We ran DFT (r2SCAN) on WMg3N4 (space group Cmcm) (metal: Mg, start: crystal) (remark: the crystal is unstable) and found that its reduction limit against Mg is 0.29 V and its oxidation limit against Mg is 1.01 V.
When LuB2C2 (space group P4/mbm) (metal: Mg) is calculated with DFT (r2SCAN), the reduction limit against Mg is 0.00 V and the capacity for Mg of the first step of reduction is 0 mAh/g.